At the DFT-r2SCAN level, a vacancy on the O sublattice adjacent to Ca incorporated on the Ga sublattice in monoclinic Ga₂O₃ (O site: 3-fold Ga coordination, mean distance 1.91 Å, Ga site: 6-fold O coordination, mean distance 2.00 Å, net moment 1 μB (q = +2) and 0 μB (q = +1), metastable geometry for q = +2) (remark: one charge would lose its carrier to a band; this method missed its lab check) shows a double donor level (+2/+1) above Ev of -0.31 eV and a double donor level (+2/+1) below Ec of 3.33 eV.
At the DFT-r2SCAN level, cubic ZrC [Fm3̄m, No. 225] (tensile loading in the [110] direction, uniaxial stress state) shows a tensile modulus at low strain of 405 GPa.
According to PBEsol on r2SCAN+rVV10 geometries, BaTiO₃ (perovskite, 8 f.u. cell, 1 Na in place of Ba, 1 F in place of O) (lowest-energy config. found, stress = 0, SG P1, pseudocubic a ≤ b ≤ c) (remark: not checked against measurements; functionals give different space groups) has a mean Born dynamical charge of barium in the a direction of 2.71 e, an average Born effective charge of Ba along the b axis of 2.75 e, a mean barium Born dynamical charge along c of 2.89 e, a mean Born dynamical charge of sodium in the a direction of 1.18 e, an average Born effective charge of Na along the b axis of 1.21 e and a mean sodium Born dynamical charge along c of 1.15 e.
According to HSE06 on r2SCAN geometries, an O atom (bonded to 1 In and 2 Ga; 2.90 Å from the defect) at an O vacancy holding two H (charge +2; as one H on metal and a hydroxyl; the missing O was bonded to 1 In and 2 Ga; nearest metals Ga at 1.8 Å, Ga at 1.9 Å, In at 2.5 Å, Ga at 3.2 Å and Ga at 3.6 Å) in amorphous indium gallium oxide with an atomic In:Ga ratio of 1:5 (remark: such values missed their lab check; a learned potential made the glass) has a ¹⁷O quadrupolar coupling constant C_Q of 5.61 MHz.
At the optB88-vdW//rev-vdW-DF2 level, CH₃OH* → CH₃* + OH* on ruthenium(101̄5) with a preadsorbed acac layer of 1.8 acac per nm² (1.69 nm² cell, acac: acetylacetonate) (remark: the same calculation in rev-vdW-DF2 missed its lab check on clean surfaces' barriers; the barrier may be too high, as the path starts above the reactants' lowest state; the clean surface was searched harder than the layer; the clean surface's cell may differ in width) shows a ΔEa,app (covered − clean), with gas-phase reference states of 0.26 eV.
According to DFT-r2SCAN, Cl on O's site next to Y on Al's site in alpha-Al2O3 [R-3c] (charge +1, atom: Al with 5 O at 1.78 to 2.01 Å and 1 Cl at 2.14 Å, 2.1 Å from the defect) has a ground-state q_Bader(Al) of 2.49 e and a defect-induced change in the Bader charge on aluminum of -0.02 e.
At the HISS level, interstitial H near the interface of HfO2 on In-terminated InP(001) (0.5 Å into the amorphous HfO2 from interface 2, the lower cation-terminated (001) face of InP against HfO2, bonded to 1 H at charge +1, bonded to 1 Hf + 1 In at charge -1) (remark: one site in one model; the defect moves or rebonds away from this site; a charge may be bound only by the small cell; the same calculation in HSE06 missed its lab check) shows an effective correlation energy U for defect charge q = 0 of -0.50 eV.
At the DFT-r2SCAN level, Ag incorporated on the Ru sublattice in cubic RuSi [Pm3̄m, No. 221] (rich limits from the elemental reference phases or the onset of spontaneous vacancy formation, neglecting secondary compound phases) (remark: not checked against measurements; may not be converged with the cell's size) shows a dissolution energy of Ag from bulk Ag (Ru-rich) of 3.19 eV and a dissolution energy of Ag from bulk Ag (Si-rich) of 2.92 eV.
According to ωB97M-V//ωB97X-D3(BJ), the product complex of the gas-phase abstraction MoCp2Cl2 + H → MoCp2Cl + HCl (spin multiplicity 2) (remark: not checked against measurements) has a ΔH(298 K) relative to separated reactants of -180.6 kJ/mol.
At the optB86b-vdW on r2SCAN geometries level, vanadium in an interstitial position in cubic WN [Pm3̄m, No. 221] shows a V magnetic moment of 0 μB.
At the DFT-PBEsol level, the band of the O-H stretch of hydrogen-bonded OH bonded to Si (the higher in wavenumber of 2 such; 2 modes per cell) at the reacting site after the step O-H* + Hf(NMe2)4 → O-Hf(NMe2)3* + HNMe2 on β-Si₃N₄(0001) surface terminated with 6.0 OH and 6.0 NH per nm² (simulation cell of 1.5 nm²) (remark: such values missed their lab check in r2SCAN+rVV10; the product may have lower forms) shows an intensity-weighted harmonic frequency ΣI_iω_i/ΣI_i of 3166 cm^-1.
At the r2SCAN ΔSCF on r2SCAN+rVV10 geometries level, an O atom (in C3HCoNO4; bonded to C; accepting an H bond from O; one of 3 alike) of reacted Co(CO)3(NO) (turned into C3HCoNO4 (with H from the slab, on Si)) on Si(100)-(2×1) with every dimer capped by one OH and one H, the OH groups aligned on one side of the row (θ = 0.85 nm⁻²) (remark: its lab check passed, but had no case like this; the surface is metastable, as it has a lower form; other products may be lower) shows a binding energy Eb of the oxygen 1s level with respect to the vacuum level of the surface without adsorbates (calibrated to one measured line) of 537.42 eV.
According to HSE06 (partly with r2SCAN force constants) + T-matrix and Boltzmann transport, Nb on In's site in ZnInGaO4 [R3m] (ordered model, charge +2, no free-carrier scattering, 1e20 defects/cm³) (remark: the same calculation in r2SCAN missed its lab check on dopants that give free carriers; the defect's scattering is probably a little low; the change in the bonds probably reaches beyond the atoms calculated; the real, disordered material conducts heat much less well) has a lattice contribution to the thermal conductivity in the c direction at 300 K of 14.8 W m-1 K-1.
At the r2SCAN on r2SCAN+rVV10 geometries level, the adsorbed product of the step O-H* + ZrCp(NMe2)3 → O-Zr(C5H5)(NMe2)2* + HNMe2 on hydroxylated monoclinic HfO2(001), with 7.6 bridging OH per nm² (coverage 0.95 per nm²) (remark: the product may have lower forms) shows a vacuum level (VL) shift due to the adsorbate, referenced to the adsorbate-free surface of -0.72 eV.
At the r2SCAN+rVV10 on rev-vdW-DF2 geometries level, an ordered monolayer of the carboxylic acid C13H26O2 (R-COOH → RCOO* + H*, R = dodecyl, H* on a surface anion) on bare AlN(10-10) (3.24 molecules per nm², 1 per cell) (remark: not checked against measurements) shows an average reaction energy per adsorbate (uncoated surface and gas as reference, negative = favourable) of -5.71 eV.
At the r2SCAN+rVV10 level, a C atom (in C6H7; bonded to H and 2 C, and to Ni of the surface; one of 3 alike) of reacted Pt(MeCp)Me3 (split into C2H6Pt (on Ni and Si), C6H7 (on Ni and Si) and CH3 (on Si)) on clean NiSi(010) surface (indexed in Pnma with b as the shortest axis) (θ = 0.89 nm⁻²) (remark: the thin slab distorts; the surface is metastable, as it has a lower form; other products may be lower) shows a C-H bond distance of 1.08 Å, a lower end of the C–C bond-length range of 1.39 Å, a d_max(C–C) of 1.46 Å, an interatomic distance of the C-Ni bond (adsorbate to substrate) of 2.23 Å and a height relative to the topmost heavy atom of the surface before adsorption of 2.3 Å.
According to B3LYP-D4/C-PCM, the third transition state in the aqueous cleavage of the Si-Si bond of Si(OH)3-Si(SiH3)(GeH3)2 (a cluster model of SiGe) by OH⁻ (3 further explicit waters, etchant at 1 mol/L, associative path; at this point: H transfer) has a r(Si–Si_leaving) of 3.906 Å and a magnitude of the imaginary wavenumber of 1592 cm^-1.
According to HSE06 on r2SCAN+rVV10 geometries, Pca2₁ Hf₀.₇₅Zr₀.₂₅O₂ with 3.12% Ba on cation sites, compensated by vacancies on 1.56% of O sites (σ = 0, Hf₂₃Zr₈BaO₆₃ SQS (one configuration), lowest path found for P reversal of 32 f.u., no constraint on the path) has a theoretical bandgap (at the transition state) of 5.63 eV.
According to HISS, near-interface H interstitial in the o-HfO₂(100)/a-SiO₂ stack (0.7 Å from interface 1 in a-SiO₂, bonded to 1 O for q = +1 and to 1 Si for q = -1) (remark: one site in one model; shallow levels aren't counted) has a preferred charge state with EF at the top of the valence band of orthorhombic HfO₂ of 1 e and a q_stable at EF = E_CBM of orthorhombic HfO₂ of -1 e.
According to DFT-r2SCAN, C incorporated on the O sublattice in A-La₂O₃ (total magnetic moment 0 μB for q = +6 and 1 μB for q = +5, metastable configuration at q = +5) (remark: it has rearranged away from the named sites; one charge is never the lowest (negative U); an unsure charge correction; such energies were too low in their lab check) has a vertical emission energy for recombination of a conduction band electron with the defect in charge state +6 of 0.85 eV and an optical ionization energy (vertical) for electron detrapping from charge +5 of 2.91 eV.
According to DFT-PBEsol, the band of the Zr-Cl stretch of Cl bonded to Zr (one mode per cell) at the reacting site after the step Hf-O-H* + ZrCl4 → Hf-O-ZrCl3* + HCl (earlier: HfCl4 binds at O-H and loses Cl as HCl, then H2O replaces the grafted group's Cl with OH, releasing HCl (three times)) on α-cristobalite SiO2(101) with 4.9 single silanols per nm² (1.6 nm² cell) (remark: the product may have lower forms) has a mean internuclear distance r of the bonds taking part in the stretch of 2.422 Å.
According to DFT-HSE06, Br incorporated on the As sublattice in luzonite Ga₃AlAs₄ [P4̄3m, No. 215] (chemically ordered alloy) has a d_min(Br–Al), q = +2 of 2.58 Å, a magnitude of the Br displacement from its lattice site for defect charge +2 of 0.04 Å, a d_min(Br–Al), q = 0 of 2.50 Å and a magnitude of the Br displacement from its lattice site for defect charge 0 of 0.08 Å.
According to DFT-r2SCAN, an O atom (bonded to 1 Ga and 2 Zn; to 2 Ga and 2 Zn without the defect; 3.68 Å from the defect) at interstitial H (charge +1; as a hydroxyl; nearest metals Zn at 2.3 Å, Ga at 2.4 Å, Ga at 2.9 Å, Zn at 3.0 Å and Ga at 3.1 Å) in amorphous gallium zinc oxide with an atomic Ga:Zn ratio of 2:1 (remark: such values missed their lab check; a learned potential made the glass; includes a lasting rearrangement of the glass) has a ¹⁷O quadrupolar coupling constant C_Q of -3.66 MHz and an asymmetry parameter η of the electric field gradient tensor of 0.75.
According to optB88-vdW//rev-vdW-DF2, the surface reaction AlBr₂* → AlBr* + Br* on aluminum-terminated D023-ZrAl₃(110) (remark: this method puts whole depositions too far uphill) has a reaction energy with each species adsorbed separately of 0.09 eV.
At the DFT-r2SCAN level, antimony in place of an tungsten atom in amorphous Ta₄₀W₃₅Si₂₅ (average over sites) (remark: not checked against measurements; a learned potential made the glass; only 1 site gave a value; sites were chosen for an easy hop of the host's atom) shows an energy gained on bringing a W vacancy from far away to a neighbouring site of 0.30 eV.
At the ωB97M-V//r2SCAN+rVV10 level, the ligand transfer F* + TiCl4 → Cl* + TiFCl3, which hands Cl to the added Zn atom (originally bonded to 5 F) on ZnF2(110) with one added ZnF2 unit (1.65 nm² cell) (remark: r2SCAN+rVV10 missed its lab check on barriers; a higher saddle may lie on the way; a lower path may exist; the saddle may be that of another motion) shows an energy barrier from the adsorbed state of 0.45 eV, a ΔETS (relative to the separated reactants) of -1.23 eV and a reverse barrier from the adsorbed products of 0.06 eV.
At the DFT-HSE06 level, Cu incorporated on the In sublattice in cubic InAl₃P₄ [P4̄3m, No. 215] (chemically ordered alloy) (remark: less sure for a partly filled d or f shell; the host's gap may be too narrow; this method missed its lab check) shows an acceptor level (0/-1) above Ev of 0.64 eV, an acceptor level (0/-1) below Ec of 1.76 eV, a double acceptor level (-1/-2) above Ev of 1.21 eV and a double acceptor level (-1/-2) below Ec of 1.19 eV.
According to binary-encounter-Bethe (BEB) theory on G0W0 levels//ωB97X-D3(BJ), gaseous Al(SH)3 (name: tris(sulfanyl)aluminium) (remark: not checked against measurements) has an electron-impact total ionization cross section (TICS) at 12 eV of 0.916 Å², an electron-impact total ionization cross section (TICS) at 15 eV of 3.30 Å², an electron-impact total ionization cross section (TICS) at 20 eV of 7.36 Å², an electron-impact total ionization cross section (TICS) at 30 eV of 12.3 Å², an electron-impact total ionization cross section (TICS) at 50 eV of 15.3 Å² and an electron-impact total ionization cross section (TICS) at 70 eV of 15.3 Å².
At the RPBE//rev-vdW-DF2 level, AlI* on θ-CuAl₂(001) (Al-terminated) precovered with 15.7 Al nm⁻² (A = 1.46 nm²) (remark: the same calculation in rev-vdW-DF2 missed its lab check on clean surfaces; the surface itself rearranges) shows a binding energy to the surface (negative if bound) of -1.66 eV and a ΔE_ads relative to the clean surface (positive = weaker adsorption) of -0.15 eV.
At the DFT-r2SCAN level, interstitial Rh in amorphous Y₂Si₂O₇ (q = 0, ensemble mean over amorphous models, lowest-energy site in each) (remark: not checked against measurements; a learned potential made the glass) shows a heat of solution relative to bulk Rh of 3.05 eV and a solution energy (atomic Rh reference) of -2.35 eV.
At the DFT-r2SCAN level, a Ga atom (bonded to 4 O; 3.98 Å from the defect) at an O vacancy (charge 0; the missing O was bonded to 4 Zn; nearest metals Zn at 1.4 Å, Zn at 1.4 Å, Zn at 1.7 Å, Zn at 3.1 Å and Zn at 3.4 Å) in amorphous Ga-Zn oxide (Ga:Zn = 1:2) (remark: such values missed their lab check; a learned potential made the glass) shows a ⁷¹Ga NMR quadrupolar coupling parameter C_Q of -11.8 MHz and an asymmetry parameter η of the electric field gradient tensor of 0.79.
According to transition-state theory on RPBE with r2SCAN+rVV10's prefactor, a single Bi adatom at a close-packed step on vicinal Cu(100) (remark: the same calculation in r2SCAN+rVV10 missed its lab check on barriers) has a downhill hop rate across the step edge, per path, 25 °C of 0.00031 s⁻¹, a downhill hop rate across the step edge, per path, 100 °C of 0.45 s⁻¹, a downhill hop rate across the step edge, per path, 250 °C of 1800 s⁻¹ and a downhill hop rate across the step edge, per path, 400 °C of 180000 s⁻¹.